Calculated properties

Within r2SCAN, Mo4AmK5O16 in #10 is found to have a hull distance of 0.0 meV/atom, an E_coh of 5.25 eV per atom, a calculated density of 4.11 g cm⁻³ and a formation energy with SOC of -2.387 eV per atom.
Within r²SCAN+U, CuNi2Fe3(PO4)6 in R3 is found to have a magnetization of 0.41 T and a spin polarization P at the Fermi energy of 75 %.
BiTl5S4 in #12 was studied in r²SCAN+rVV10, where its average QTAIM atomic volume of Tl equals 30.6 Å³, its average QTAIM atomic volume of Bi equals 21.8 Å³ and its average QTAIM atomic volume of S equals 27.4 Å³.
Within r2SCAN, Ni14MnW in #123 is found to have a W local moment of -0.07 Bohr magnetons and a Mn local moment of 3.69 Bohr magnetons.
SnInLaCa in #216 was studied in HSE06, where its computed band gap equals 0.00 eV.
Th4GeAsTe2 in #10 was studied in r²SCAN+rVV10, where its average QTAIM charge of Th equals 1.68 e, its average QTAIM charge of Ge equals -2.02 e, its average QTAIM charge of As equals -1.94 e and its average QTAIM charge of Te equals -1.38 e.
Ga2ZnAu2Ca in #164 was studied in r2SCAN, where its volume per atom equals 19.4 A^3/atom.
Within r²SCAN+U, Ba3TiMo2O9 in C2 is found to have an electron effective mass along [101] of 2.1 m0, a me* (19° from [10−1]) of 7.8 m0 and an electron mass parallel to the b-axis of 12 m0.
NaTl-type InNa was studied in r2SCAN, where its B0 equals 28 GPa.
Within r2SCAN, PdAgLa2O6 in #2 is found to have an average QTAIM charge of Ag of 0.96 e, an average QTAIM charge of La of 2.17 e, an average QTAIM charge of Pd of 1.43 e and an average QTAIM charge of O of -1.12 e.
Ga4ZrSc in #44 was studied in r2SCAN, where its 11 component of the elastic stiffness tensor in Voigt notation equals 195 GPa, its 12 component of the elastic stiffness tensor in Voigt notation equals 73.6 GPa, its 13 component of the elastic stiffness tensor in Voigt notation equals 71.6 GPa, its 22 component of the elastic stiffness tensor in Voigt notation equals 188 GPa, its 23 component of the elastic stiffness tensor in Voigt notation equals 52.2 GPa and its 33 component of the elastic stiffness tensor in Voigt notation equals 170 GPa.
Within r²SCAN+rVV10, AuPdAg2Br6 in #1 is found to have a magnetic moment of 0.00 μB per atom.